Simulation summary

Crystal; Functional; Remark; Activation energy from the adsorbed reactant [eV]
the reaction Rh(CH2CHCH)(CO)2* → Rh(CO)2* + CH2CHCH* on Rh(211); optB88-vdW//rev-vdW-DF2; the same calculation in rev-vdW-DF2 missed its lab check; 0.37